Within DFT-PBEsol, V_P⁰ (next to 3 Ca and 6 Li) in trigonal lithium calcium phosphide (LiCaP) (P31m, no. 157) (27-site supercell, all Δμ = 0 relative to the elemental phases) is found to have a formation energy of 4.2 eV.

Te_Se⁰ in hexagonal WSeTe (P6₃mc, no. 186) (24-site supercell, all Δμ = 0 relative to the elemental phases) was studied in r2SCAN+D3(BJ), where its formation energy equals 0.8 eV.

Al_Ni⁰ in trigonal Ti-Ni-Al compound TiNi₂Al₃ (P3̄m1, no. 164) (24-site supercell, all Δμ = 0 relative to the elemental phases) was studied in RPBE (remark: doubtful: it includes the strain energy of another functional's geometry), where its formation energy equals 0.6 eV.

Within DFT-PBEsol, V_O⁰ (site 3 of 3) in rhombohedral ordered Mg₀.₈Zn₀.₂O (R3̄m, no. 166) (40-site supercell, all Δμ = 0 relative to the elemental phases) is found to have a formation energy of 5.4 eV.

Fᵢ⁰ in trigonal tellurium (27-site supercell, all Δμ = 0 relative to the elemental phases) was studied in DFT-r2SCAN (remark: doubtful: it includes the strain energy of another functional's geometry), where its formation energy equals -1.5 eV.

Within MACE-MPA-0 (machine-learned potential), V_S⁰ (site 2 of 4) in trigonal TiMoS₂Se₂ (P3m1, no. 156) (36-site supercell, all Δμ = 0 relative to the elemental phases) (remark: doubtful: it includes the strain energy of another functional's geometry) is found to have a formation energy of 2.6 eV.

Al_Ti⁰ in orthorhombic Ti-Nb-Mo-Al compound Ti₂NbMoAl₁₂ (Pmmm, no. 47) (32-site supercell, all Δμ = 0 relative to the elemental phases) was studied in PET-OMat-S (machine-learned potential), where its formation energy equals 2.6 eV.

Oᵢ⁰ in orthorhombic GeSi₁₁ (Pmm2, no. 25) (Si-rich case, periodic cell with 24 atoms) was studied in MACE-MPA-0 (machine-learned potential), where its formation energy equals -2.6 eV.

Ga_Cu⁰ in chalcopyrite copper gallium diselenide (I4̄2d, no. 122) (32-site supercell, all Δμ = 0 relative to the elemental phases) was studied in DFT-PBE (remark: doubtful: it includes the strain energy of another functional's geometry), where its formation energy equals 1.9 eV.

Co_Mo⁰ in orthorhombic Ta-Mo-Co-Ni compound TaMoCo₃Ni₃ (Amm2, no. 38) (32-site supercell, all Δμ = 0 relative to the elemental phases) was studied in PET-OMat-S (machine-learned potential), where its formation energy equals 0.8 eV.

Within DFT-PBEsol, V_Si⁰ (next to 5 Si, 3 Ta and 2 W) in orthorhombic tantalum tungsten silicide (TaWSi₄) (Cmmm, no. 65) (36-site supercell, all Δμ = 0 relative to the elemental phases) is found to have a formation energy of 3.4 eV.

Within DFT-r2SCAN, Hᵢ⁰ in FeB-type titanium monosilicide (Pnma, no. 62) (Si-rich case, periodic cell with 32 atoms) is found to have a formation energy of 0.2 eV.

Within SevenNet-l3i5 (machine-learned potential), V_Si⁰ in stishovite (silica) (Si-rich case, periodic cell with 24 atoms) is found to have a formation energy of 14.2 eV.

V_C⁰ (site 1 of 3) in rhombohedral zirconium tungsten carbide (Zr₄WC₅) (R3̄m, no. 166) (30-site supercell, all Δμ = 0 relative to the elemental phases) was studied in DFT-PBE, where its formation energy equals 0.8 eV.

V_Pt⁰ (site 1 of 3) in monoclinic platinum palladium silicide (Pt₃PdSi₄) (Pm, no. 6) (32-site supercell, all Δμ = 0 relative to the elemental phases) was studied in WC (remark: doubtful: it includes the strain energy of another functional's geometry), where its formation energy equals 1.9 eV.

Hg_Te⁰ in monoclinic Hg₂ZnTeS₂ (Cm, no. 8) (30-site supercell, all Δμ = 0 relative to the elemental phases) was studied in DFT-PBE (remark: doubtful), where its formation energy equals 1.9 eV.